DFT results

| Crystal | Space group | Theory | Static dielectric constant |
|---|---|---|---|
| Mg1 O11 P4 | P21/c | DFT-r2SCAN | 4.8 |
| O'-form P2O5 | - | r2SCAN and r2SCAN+rVV10 | 5.6 |